## Ti6Ge5 (titanium germanide) (Ibam)
DFT-r2SCAN results
magnetic moment per atom: 0.00 μ_B/atom

## Ga4SeS3 (P63/mmc)
DFT-r2SCAN results
magnetic moment per atom: 0.00 μ_B/atom

## Sm3Ge6N11 (P4bm)
DFT-r2SCAN results
remark: 4f moments left out
magnetic moment per atom: 0.00 μ_B/atom

## LaAlBr6 (Pnna), (101) surface
DFT-r2SCAN results
ionisation energy: 7.52 eV